compound & symmetry & system & functional & calculated band gap [eV] \\
\hline
Y4AsTe3 & I4/mmm & - & rev-vdW-DF2 & 0.0 \\
Cr3CN & Cmcm & (110) surface, 7.9 Å film & HSE06 & 0.0 \\